Calculated properties

formula & space group & system & functional & remark & result \\
\hline
monoclinic HfO$_{2}$ & - & Nb at the Hf position complexed with Sn at the Hf position, charge 0, spin 1/2, about C1 symmetry, nucleus: Nb with 7 O at 1.98 to 2.27 Å, part of the defect and with the most spin & HSE06 & transition-metal guests' couplings missed their lab check; much of the isotropic part may be the PAW potential's error; the PAW potential put a test molecule's isotropic part far off; the orbital term is left out, and may be large & ⁹³Nb HFC principal value (smallest in magnitude) -27.4 MHz; principal component of A(⁹³Nb) with the second-largest absolute value -342 MHz; largest-magnitude ⁹³Nb A-tensor eigenvalue -370 MHz; core-polarisation contribution to A$_{iso}$(⁹³Nb) -48.4 MHz \\
HCOO adsorbate on Ir(211) predosed with 1.6 hfac per square nanometre & - & 1.82 nm² cell, hfac: hexafluoroacetylacetonate & r2SCAN+rVV10//rev-vdW-DF2 & the same calculation in rev-vdW-DF2 missed its lab check on clean surfaces & formation energy E$_{f}$ with respect to gaseous H$_{2}$O, CH$_{4}$ and H$_{2}$ 0.41 eV \\
ZnO & - & vanadium at the Zn position, charge +1, spin 1, about C3v symmetry, nucleus: O with 1 V at 1.92 Å and 3 Zn at 2.02 Å, 1.92 Å from the atom with the most spin & HSE06 & - & oxygen-17 hyperfine interaction tensor eigenvalue closest to zero 0.49 MHz; ¹⁷O A-tensor eigenvalue of intermediate magnitude 0.49 MHz; principal component of A(¹⁷O) with the largest absolute value 6.83 MHz; core-polarisation term of the isotropic ¹⁷O HFCC 1.00 MHz \\
gaseous AsO & - & name: arsenic monoxide & binary-encounter-Bethe (BEB) theory on G0W0 levels//ωB97X-D3(BJ) & not checked against measurements & electron-impact TICS at 70 eV 5.34 Å²; electron-impact TICS at 100 eV 5.17 Å²; electron-impact TICS at 200 eV 4.10 Å²; electron-impact TICS at 500 eV 2.41 Å²; electron-impact TICS at 1000 eV 1.46 Å² \\
bare Cu(110) surface & - & band of the skeletal bend at N bonded to two C and two Cu (mixed with the symmetric Cu-N stretch of N bonded to two C and two Cu; rock of CH3 bonded to N; one mode per cell) at the reacting site after the step SiMe3(NMe2) → SiMe3* + NMe2*, slab model with a cell area of 1.1 nm² & rev-vdW-DF2 & such values missed their lab check in r2SCAN+rVV10; the product may have lower forms & harmonic frequency 475 1/cm \\
gas-phase ligand exchange Ir(EtCp)(cod) + AlH3 → IrH(cod) + AlH2(EtCp) & - & cod: 1,5-cyclooctadiene & PW6B95-D3(BJ) on a saddle from the learned potential OrbMol-v2 & not checked against measurements; DFT didn't confirm this saddle & electronic energy of the transition structure in step 2 of the 2-step singlet mechanism referenced to the isolated reactants -82.9 kJ mol⁻¹ \\
silicon monovacancy near the interface of Si$_{3}$N$_{4}$ with the (001) face of silicon & - & Δz = 1.2 Å into Si from interface 1, bonded to 2 N, 2 Si & HSE06 & one site in one model; the defect moves or rebonds away from this site; its rebonding leaves an atom further out short of a bond; this method missed its lab check & isotropic HFCC (29Si) of the atom with the largest spin population, charge state -1 -376.1 MHz \\
amorphous In-Ga-Zn-O (In:Ga:Zn = 3:1:1) & - & O atom (neighbours Zn at 1.91 Å (which has 4 O), Zn at 1.97 Å (3 O), In at 2.04 Å (4 O); 2.39 Å from the defect) at an O vacancy (charge 0; the missing O was bonded to 2 In and 2 Zn; nearest metals Zn at 1.6 Å, Zn at 1.8 Å, In at 1.8 Å, In at 2.5 Å and Zn at 3.7 Å) & r2SCAN & not checked against measurements; a learned potential made the glass; with the core hole its sign may differ & initial-state oxygen 1s core-electron binding energy minus its mean value in the film without defects -0.14 eV; change in the atom's initial-state O 1s binding energy on introducing the defect 0.52 eV \\
cleavage of SiH$_{4}$* into SiH$_{3}$* and H* on NiSi(111) with Ni/Si termination and 1.9 preadsorbed EtCp per nm² & - & periodic surface cell of 1.54 square nanometres & harmonic transition-state theory on rev-vdW-DF2 & this method missed its lab check on clean surfaces' barriers; the saddle has no imaginary mode on a rigid slab & base-10 logarithm of the per-site reverse rate constant in s⁻¹ at 300 °C and unit coverages 1.1; log10 of the reactive uptake coefficient at 300 °C, excluding site blocking by the layer -1.7 \\
Ti_Al defect near the interface between amorphous Al$_{2}$O$_{3}$ and the amorphous InGa$_{3}$Zn$_{2}$O$_{8}$ beneath it & - & site in the amorphous InGa$_{3}$Zn$_{2}$O$_{8}$ film, 0.0 Å off interface 1, CN = 5 (O) & r2SCAN & one site in one model; shallow levels aren't counted & charge state stable throughout the band gap of amorphous InGa$_{3}$Zn$_{2}$O$_{8}$ 1 e \\
surface reaction CH$_{3}$CH$_{2}$I_ads → CH$_{2}$CH$_{2}$I_ads + H_ads on Mo(110) with 3.6 × 10¹⁴ cm⁻² of preadsorbed PF$_{3}$ & - & periodic surface cell of 1.12 square nanometres & rev-vdW-DF2 & not checked against measurements & reaction energy E$_{rxn}$, non-interacting separate adsorbates -0.44 eV \\
subsurface interstitial H under the Al-terminated γ-TiAl(110) surface & - & indices of the four-atom cell, the most weakly bound atom of an adsorbed layer of 10.2 H atoms/nm² (7 per cell), with the others left on the surface, most stable site up to 2.15 Å deep & rev-vdW-DF2 & - & frequency ν of the softest of the three localized H modes with the host held fixed 294 1/cm; middle of the three vibrational frequencies of H (host atoms fixed) 1015 1/cm; highest of the three H normal-mode frequencies in a rigid host 1112 1/cm \\
HfZrO$_{4}$ & Pc, #7 & La at the Hf position complexed with Sc at the Hf position, polar orthorhombic phase, Hf and Zr in alternate (001) planes, charge -1, spin 1/2, about C1 symmetry, nucleus: Sc with 7 O at 2.06 to 2.31 Å, part of the defect, 2.1 Å from the atom with the most spin & r2SCAN on HSE06 geometries & transition-metal guests' couplings missed their lab check; this charge is never the stable one & ⁴⁵Sc isotropic hfc constant -17.2 MHz; anisotropic hyperfine constant b of ⁴⁵Sc (A∥ = a + 2b) 1.01 MHz \\
cubic Y$_{2}$O$_{3}$ & Ia-3, #206 & Fe at the Y position, 6-fold O-coordinated Y site, mean distance 2.28 Å, total magnetic moment 4 μB for q = -1 and 3 μB for q = -2, metastable configuration for q = -1 & HISS & such values missed their lab check & vertical photoionisation energy for electron release from charge state -2 1.92 eV \\
C_O-H complex near the a-Al$_{2}$O$_{3}$/a-InGaZnO$_{4}$ interface & - & 3.5 Å from interface 2 on the amorphous InGaZnO$_{4}$ side & HSE06 & one site in one model & M$_{tot}$ (spin) for charge state +2 1 Bohr magnetons; maximum on-site spin moment from Hirshfeld partitioning, on C, charge state +2 0.37 Bohr magnetons \\
Ga_i in amorphous HfO$_{2}$ & - & defect charge +1, E$_{F}$ at mid-gap, mean over cells (lowest-energy site in each) & r2SCAN+rVV10 on r2SCAN geometries & not checked against measurements; a learned potential made the glass; the glass settled further in some cells & E$_{sol}$ vs. bulk Ga 0.63 eV; incorporation energy relative to an isolated Ga atom -2.40 eV \\